Simulation summary

Calculations on chalcopyrite CdGeAs2 [I-42d] (+1.2% shear strain between [001] and [110]) with PBEsol yield a frequency of the lowest Γ-point optical mode (negative values denote imaginary frequencies) of 41.39 cm^-1. Calculations on MgHf3As4 [Pm-3m] with WC yield a ΔE_f of -0.9 eV per atom. Calculations on rhombohedral CNi3 ((10-10) biaxial strain, ε = +2%) with HSE06 yield a calculated energy gap of 0.0 eV. With rVV10, we obtain for CuFeSe2 [P-4m2] (constrained to the MnFeSe2 lattice) a frequency of the lowest Γ-point optical mode (negative values denote imaginary frequencies) of 115.4 cm^-1. Calculations on HfMgN2 [I4_1/amd] with HSE06 yield a calculated energy gap of 1.8 eV. Calculations on Al2Pd2TaV [P-4m2] with LDA yield a frequency of the lowest Γ-point optical mode (negative values denote imaginary frequencies) of 134.4 cm^-1. With r2SCAN, we obtain for PtRu3 [Pm-3m] a DOS within ~0.2 eV of E_F of 0.972 states/eV per atom, an average v_F of 6.295 10⁵ m/s, a polarization-averaged intraband plasma energy of 8.988 eV and a bulk resistivity × MFP, directional mean of 4.098 10⁻¹⁶ Ω m². With DSH, we obtain for InAlPAs [P3m1] (-4.5% uniaxial strain along [1-100], other dimensions held) a calculated energy gap of 1.9 eV. Calculations on Hf2TiS2Se4 [P3m1] (-3% biaxial strain in the (0001) plane) with rVV10 yield a mean atomic volume of 23 Å3/atom. Calculations on Cl2Lu2Pb [R-3m] with rVV10 yield a bulk modulus K of 28 GPa. With HSE06, we obtain for BaCu3O4 [Cmmm] (remark: doubtful) a calculated energy gap of 2.6 eV. With r2SCAN, we obtain for AlHfTa [Ima2] (constrained to the HfTaGa lattice) a mean distance to the closest neighbouring atom of 2.696 Å and an Al-site bond length averaged over the 10 nearest neighbours of 2.732 Å. Calculations on BaO2 [C2/m] (constrained to the SrO2 lattice) with DD-RSH-CAM yield a calculated energy gap of 5.3 eV. With vdW-DF-C09, we obtain for CaMgSe2 [P4/mmm] (remark: without LO-TO splitting) a top zone-centre optical mode of 239 cm^-1. With r2SCAN, we obtain for AgP2 [P21/c] (remark: without LO-TO splitting) a top zone-centre optical mode of 473 cm^-1. With WC, we obtain for IO2SbSn [I4mm] (remark: doubtful) a harmonic average of the effective mass of holes over crystal directions of 0.913 m0.